compound & system & functional & remark & result \\
\hline
V_O–F complex near the a-SiO$_2$/a-InGaZnO$_4$ interface, model 2 & 0.4 Å into the amorphous SiO2 from interface 1 & TASK & one site in one model; one charge is only metastable; includes a wider rearrangement of the stack; the same calculation in HSE06 missed its lab check & E(+1/0) − E$_V$, with E$_V$ of amorphous InGaZnO$_4$ 4.01 eV; E(+1/-1) − E$_V$, with E$_V$ of amorphous InGaZnO$_4$ 2.85 eV \\
O-vacancy defect near the interface of an amorphous Al$_2$O$_3$ film on amorphous InGaZnO$_4$ & 1.4 Å into the amorphous Al2O3 from interface 2, at a site bonded to 3 Al & TASK & one site in one model; a metastable level in HSE06; the same calculation in HSE06 missed its lab check & E(+1/0) − E$_V$, with E$_V$ of amorphous InGaZnO$_4$ 1.70 eV \\